Simulation summary

Ce15B8N25 (R-3c) | r2SCAN+rVV10 | energy of formation: -1.66 eV/atom